DFT results

trigonal RhTeBr in P3m1
functional: PET-OMat-S+D3(BJ) (machine-learned potential)
bulk modulus K: 37 GPa